Simulation summary

Crystal	Symmetry	Case	Functional	Remark	e²qQ/h for ⁶⁹Ga [MHz]	Electric field gradient asymmetry parameter	Site spin magnetisation (Voronoi-cell integration) [electrons]	l = 0 projected spin population in the atom's PAW sphere [electrons]	Integrated p spin density inside the atomic PAW sphere [electrons]	Atomic d spin population ρd (PAW sphere) [electrons]
wurtzite GaN	P63mc	Sb on N's site, charge +2, spin 1, about C1 symmetry, nucleus: Ga with 3 N at 1.89 to 1.90 Å and 1 Sb at 2.51 Å, 2.51 Å from the atom with the most spin	DFT-HSE06	the ground state is unsure	61.5	0.11	0.105	-0.005	0.045	0.022